Compound & Functional & Remark & top zone-centre optical mode [cm-1] \\
\hline
CrB-type ScSi & PET-OMAD-S (machine-learned potential) & without LO-TO splitting & 402 \\